First-principles data

formula; case; functional; remark; result
low-cristobalite SiO2(101) (single-silanol coverage: 4.9 nm⁻²); band of the C-H stretch of CH bonded to two C and Hf (5 modes per cell) at the reacting site after the step O-H* + HfCp(NMe2)3 → O-Hf(C5H5)(NMe2)2* + HNMe2, 1.6 nm² surface cell; r2SCAN+rVV10; "such values missed their lab check in r2SCAN+rVV10; the product may have lower forms"; "lowest harmonic frequency in the band 3202 1/cm; highest harmonic normal-mode frequency within the band 3233 1/cm; ν̃_harm (E ⊥ surface) 3230 1/cm; harmonic wavenumber for an electric field parallel to the surface 3225 1/cm"
Si(001)-2×1 surface without adsorbates; band of the bend of GeH bonded to three Si (2 modes per cell) at the reacting site after the step AsH3(g) → AsH2* + H* (at the two atoms of one dimer (bare Si and bare Ge)), 2.4 nm² surface cell; r2SCAN+rVV10; the product may have lower forms; "lowest harmonic frequency in the band 563 1/cm; highest harmonic normal-mode frequency within the band 572 1/cm"